DFT results

[r²SCAN] am-InGaZnO₄, Zn atom (bonded to 5 O; 3.58 Å from the defect) at interstitial H (charge +1; as a hydroxyl; nearest metals Zn at 2.5 Å, In at 2.6 Å, Ga at 3.0 Å, In at 3.0 Å and In at 3.2 Å) (remark: such values missed their lab check; a learned potential made the glass; includes a lasting rearrangement of the glass): quadrupole coupling C_Q of ⁶⁷Zn = 21.8 MHz, field-gradient asymmetry η = 0.59
[PBEsol] cluster of 2 Cu atoms on α-cristobalite SiO₂(101) terminated by 2.4 OSi(CH3)3 and 2.4 OH groups per square nanometer, most stable configuration found, no reaction with the surface (remark: the same calculation in r2SCAN+rVV10 missed its lab check; an atom lies within the surface; may include a change of the surface itself): binding energy per atom against isolated adatoms (positive if bound) = 1.41 eV, energy to detach one atom as an isolated adatom = 2.82 eV
[PBE0-D3(BJ)//ωB97X-D3(BJ)] gas-phase dissociative electron attachment e⁻ + MoPhCl5 → MoCl5 + Ph⁻ (remark: not checked against measurements): thermochemical threshold energy at 0 K = -0.18 eV
[r²SCAN+rVV10//rev-vdW-DF2] cyclo[C(CHCH)CHCHCHCH]* + O* → cyclo[C(CHC)CHCHCHCH]* + OH* on Rh(111) (remark: not checked against measurements; the slab's lower magnetic state isn't used): reaction energy (each species adsorbed separately) = 0.24 eV
[TASK] SiO2 on Si(001) under 1.5% biaxial compression, Si dangling bond (backed by three Si, a centre of the Pb family) near the interface, depth in Si = 0.9 Å, relative to interface 1 (remark: one site in one model; the same calculation in HSE06 failed its lab check): effective correlation energy U (charge 0) = 0.80 eV
[PBE0-D3(BJ)//ωB97X-D3(BJ)] gaseous 2-C4F6, name: hexafluoro-2-butyne (remark: this method's mean absolute error is over its lab check's limit): adiabatic electron affinity = 0.99 eV
[rev-vdW-DF2] bare Ag(111) substrate, ordered monolayer of the carboxylic acid C13H26O2 (R-COOH → RCOO* + ½ H2, R = dodecyl), areal density 4.63 nm⁻², 1-molecule supercell (remark: this kind of calculation missed its lab check; such changes were mostly too negative): change in work function on coating = -0.62 eV
[HSE06 ΔSCF on r²SCAN+rVV10 geometries] gaseous tetrakis(isocyanato)silane (Si(NCO)4), C atom (bonded to O and N; one of 4 alike), isolated gas-phase molecule: core-level C 1s binding energy (from the vacuum level, calibrated to one measured line) = 295.97 eV, core-level C 1s binding-energy shift (relative to C bonded to 4 H in gaseous CH4) = 5.13 eV